Simulation summary

formula, symmetry, functional, result
In4S4TeSe, Imm2, HSE06, calculated Eg 2.45 eV
CsRbGeBrCl3, Imm2, r²SCAN, hole eff. mass (directional harmonic avg.) 0.175 mₑ; highest Γ-point phonon frequency of the simulation cell 207.0 cm^-1